bare wurtzite ZnO(10-10), ligand transfer O* + PF5 → O-PF4* + F*, which hands F to a top Zn atom (originally bonded to 3 O), 1.34 nm² cell by r²SCAN+rVV10 (remark: not checked against measurements) → intrinsic barrier from the adsorbed state 0.45 eV, transition state energy with respect to the separated reactants -1.57 eV, reverse activation barrier, Ea,rev 0.35 eV
otherwise clean Si(001)-(2×1) surface whose top layer is Ge, reaction AsH* → As* + H* (decomposition of an adsorbed fragment; the group's H moves to a surface Ge atom that is bonded to its site) bridging neighbouring atoms of two dimers in one row (Ge and Ge), slab area 2.36 nm² per cell by rev-vdW-DF2//r²SCAN+rVV10 (remark: r2SCAN+rVV10 missed its lab check on barriers) → activation energy 0.94 eV, activation energy of the backward reaction 0.60 eV